DFT results

DFT (PBEsol) predicts that MgCd2HgTe4 (space group #10) has a V/N of 26.9 A^3/atom. DFT (PBEsol) gives KNaSiF6 (space group P312) a calculated lowest direct bandgap of 7.040 eV. rVV10 gives MgFePt2 (space group P4/mmm) (+0.5% biaxial strain in the (001) plane) a V/N of 15.3 A^3/atom. DFT (PBEsol) gives Ta2C (space group #166) (at the lattice parameters of Zr2C) (remark: doubtful) a Drude plasma energy ħω_p along the c axis of 2.685 eV and a bulk resistivity × MFP, c direction of 18.14 10⁻¹⁶ Ω m².